At the PBE level, a (100)-oriented film of NiSi (about 8 Å thick, with Al for the outermost Si) shows a mean nearest-neighbour (NN) spacing of 2.304 Å, a thickness between the outermost atoms of 6.882 Å and a d_NN between a substituted site and the rest of the film of 2.358 Å.
At the PBEsol level, the tetragonal NdRh2Si2(100) surface [I4/mmm] (8.1 Å film) shows a mean nearest-neighbour (NN) spacing of 2.494 Å, a distance between the top and bottom atomic planes of the slab of 6.224 Å and a shortest interatomic distance d_min of 2.339 Å.
At the PBEsol level, the (001) surface of Ta2CrSi6 [C222] (19.4 Å film) (remark: doubtful) shows a mean nearest-neighbour (NN) spacing of 2.492 Å, a distance between the top and bottom atomic planes of the slab of 17.17 Å and a shortest interatomic distance d_min of 2.433 Å.
At the PBE+D3(BJ) level, a free-standing 2D crystal of tetragonal Sr2CuO2I2 [I4/mmm] (2 layers) shows a mean nearest-neighbour (NN) spacing of 2.560 Å, a thickness between the outermost atoms of 16.60 Å and an average layer spacing d_avg of 9.792 Å.
At the PBE level, the (11-20) surface of Cd2Be2S3Te [P3m1] (9.8 Å film) shows a mean nearest-neighbour (NN) spacing of 2.287 Å, a distance between the top and bottom atomic planes of the slab of 9.795 Å and a shortest interatomic distance d_min of 2.010 Å.
At the PBEsol level, the CsCl-type FeAl(110) surface (6.2 Å film) shows a mean nearest-neighbour (NN) spacing of 2.448 Å, a distance between the top and bottom atomic planes of the slab of 4.278 Å and a shortest interatomic distance d_min of 2.429 Å.
According to r²SCAN+D3(BJ), a free-standing 2D crystal of 1T-TaS2 (4 layers) has a mean nearest-neighbour (NN) spacing of 2.466 Å, a thickness between the outermost atoms of 20.81 Å and an average layer spacing d_avg of 5.923 Å.
According to LDA, the (100) surface of ZrO2 [Pca21] (7.8 Å film) has a mean nearest-neighbour (NN) spacing of 2.013 Å, a distance between the top and bottom atomic planes of the slab of 7.102 Å and a shortest interatomic distance d_min of 2.008 Å.
At the PBE level, the anti-CdI2-type Ti2O(10-10) surface (12.9 Å film) shows a mean nearest-neighbour (NN) spacing of 2.091 Å, a distance between the top and bottom atomic planes of the slab of 11.59 Å and a shortest interatomic distance d_min of 1.999 Å.
According to LDA, the hexagonal TaPbS2(11-20) surface [P63/mmc] (4.9 Å film) has a mean nearest-neighbour (NN) spacing of 2.491 Å, a distance between the top and bottom atomic planes of the slab of 3.511 Å and a shortest interatomic distance d_min of 2.340 Å.
According to PBE, the rhombohedral PbCdTe2(11-20) surface [R-3m] (6.7 Å film) has a mean nearest-neighbour (NN) spacing of 2.932 Å, a distance between the top and bottom atomic planes of the slab of 4.569 Å and a shortest interatomic distance d_min of 2.805 Å.
At the rev-vdW-DF2 level, a sheet of CoSO [P3m1] (1 layer) shows a mean nearest-neighbour (NN) spacing of 2.014 Å, a thickness between the outermost atoms of 2.344 Å and an a-axis length of 2.929 Å.
At the r2SCAN level, the (100) surface of anhydrite (CaSO4) [Cmcm] (3.5 Å film) shows a mean nearest-neighbour (NN) spacing of 1.626 Å, a distance between the top and bottom atomic planes of the slab of 2.375 Å and a shortest interatomic distance d_min of 1.470 Å.
According to PBEsol, the monoclinic CoPdSi2(100) surface [P21] (4.6 Å film) has a mean nearest-neighbour (NN) spacing of 2.326 Å, a distance between the top and bottom atomic planes of the slab of 2.938 Å and a shortest interatomic distance d_min of 2.287 Å.
At the PBE level, the B19 MgCd(110) surface (4.1 Å film) shows a mean nearest-neighbour (NN) spacing of 2.997 Å, a distance between the top and bottom atomic planes of the slab of 3.185 Å and a shortest interatomic distance d_min of 2.990 Å.
At the PBE level, the cubic VFeCoSi(110) surface [F-43m] (4.0 Å film) shows a mean nearest-neighbour (NN) spacing of 2.284 Å, a distance between the top and bottom atomic planes of the slab of 2.066 Å and a shortest interatomic distance d_min of 2.206 Å.
According to PBE, the (001) surface of LaLuO3 [Pnma] (5.8 Å film) has a mean nearest-neighbour (NN) spacing of 2.175 Å, a distance between the top and bottom atomic planes of the slab of 4.524 Å and a shortest interatomic distance d_min of 2.093 Å.
According to PBEsol, the trigonal ScAlN2(11-20) surface [P3m1] (6.7 Å film) has a mean nearest-neighbour (NN) spacing of 1.888 Å, a distance between the top and bottom atomic planes of the slab of 5.220 Å and a shortest interatomic distance d_min of 1.814 Å.
According to PBEsol, the (100) surface of C54 TiSi2 [Fddd] (3.6 Å film) has a mean nearest-neighbour (NN) spacing of 2.447 Å, a distance between the top and bottom atomic planes of the slab of 2.217 Å and a shortest interatomic distance d_min of 2.433 Å.
According to PBE, a free-standing 2D crystal of SnGeS2 has a mean nearest-neighbour (NN) spacing of 2.473 Å, a thickness between the outermost atoms of 2.941 Å, an a-axis length of 5.797 Å, a lattice parameter b of 5.827 Å, an avg. distance from Ge to its 3 NNs of 2.461 Å and an avg. distance from Sn to its 3 NNs of 2.713 Å.
At the PBEsol level, the (110) surface of Ti2CN [P4/mmm] (8.5 Å film) shows a mean nearest-neighbour (NN) spacing of 2.057 Å, a distance between the top and bottom atomic planes of the slab of 6.495 Å and a shortest interatomic distance d_min of 1.969 Å.
According to PBEsol, the tetragonal Mg2SnSiN4(100) surface [I-4] (7.1 Å film) has a mean nearest-neighbour (NN) spacing of 1.855 Å, a distance between the top and bottom atomic planes of the slab of 6.361 Å and a shortest interatomic distance d_min of 1.711 Å.
According to PBE+D3(BJ), a free-standing 2D crystal of monoclinic SnPtS2Se2 [C2/m] (2 layers) has a mean nearest-neighbour (NN) spacing of 2.470 Å, a thickness between the outermost atoms of 8.302 Å and an average layer spacing d_avg of 5.413 Å.
According to PBE, the (110) surface of rock-salt PbSe [Fm-3m] (6.5 Å film) has a mean nearest-neighbour (NN) spacing of 3.027 Å, a distance between the top and bottom atomic planes of the slab of 4.211 Å and a shortest interatomic distance d_min of 3.009 Å.